DFT results

compound; space group; functional; result; experiment
Al10Ca2Ga4O32Sr10Te; I-4, tetragonal; HSE; "calculated minimum direct band gap 2.32 eV; calculated band-gap energy (incl. SOC) 2.13 eV"; -
clinopyroxene CaGe2O6Zn; -; HSE; calculated minimum direct band gap 4.65 eV; -
Li2NbO4Ta; P-6m2, hexagonal; HSE; calculated minimum direct band gap 2.24 eV; -
Ba2HHfLuO5; Cmcm, orthorhombic; r²SCAN; calculated minimum direct band gap 4.08 eV; -
CaTa2F12; P21; HSE; calculated minimum direct band gap 8.76 eV; -
SnO2; Pbcn; HSE; calculated minimum direct band gap 3.08 eV; SnO2 (rutile, P42/mnm): band gap = 3.59 eV (direct forbidden)
aluminum monotelluride (AlTe); R-3m, rhombohedral; HSE06+D3; "calculated minimum direct band gap 2.35 eV; calculated band-gap energy (incl. SOC) 1.19 eV; mass density 4.35 g cm⁻³; signed distance to the hull of all other phases (positive above) 19 meV atom⁻¹"; -
In2S3Sr2; I213, cubic; HSE; calculated minimum direct band gap 0.76 eV; -
Ge5Si3; P-43m; r²SCAN; calculated minimum direct band gap 0.74 eV; -
SrCa2GeS4; Pm; r²SCAN; calculated minimum direct band gap 1.51 eV; -
RbOs(PO4)2; C2/m; HSE; calculated minimum direct band gap 2.46 eV; -
BaBeO2; Cmce, orthorhombic; HSE; "calculated minimum direct band gap 5.66 eV; calculated band-gap energy (incl. SOC) 5.53 eV"; -